Computed values

| formula | symmetry | functional | calculated TASK band gap indirectness (E_dir − E_g) [eV] |
|---|---|---|---|
| tetragonal V₃NbO₁₀ | P-4m2 | TASK | 0.00 |
| rhombohedral Ga₄CdSb₄Se | R3m | TASK | 0.00 |
| RaSrMgP2 | Cmc21 | TASK | 0.20 |
| orthorhombic Sn₃Ti₂O₁₀ | Cmm2 | TASK | 0.00 |